{"compound": "HfZrCu2Ga2", "space_group": "Pmc21, orthorhombic", "method": "r²SCAN", "remark": "the magnetic order is undecided", "largest site-resolved magnetic moment [μB]": 0.13, "saturation magnetization [T]": 0.06, "unsigned degree of spin polarisation at E_F [%]": 23, "energetic preference for ferromagnetism over the lowest-lying alternative ordering [meV per magnetic atom]": 1}
{"compound": "XeTe2O2F10", "space_group": "P21/c, monoclinic", "method": "G0W0@r2SCAN (with r2SCAN's spin-orbit coupling added)", "calculated lowest direct G₀W₀ quasiparticle gap including SOC [eV]": 6.22, "smallest vertical gap minus band gap by single-shot GW including spin-orbit effects [eV]": 0.02}